{"formula": "monoclinic Bi3LaS6", "sg": "P21/m", "case": "(001)-oriented surface", "xc": "r²SCAN+rVV10", "surface energy per unit area [J/m²]": 0.5}